First-principles data

[SCAN] ordered Ge0.5Sn2.5N4 (F-43m, #216), uniaxially strained by -1.5% along [001]: elastic strain energy = 2.101 meV per atom, uniaxial normal stress (compression negative) = -3.364 GPa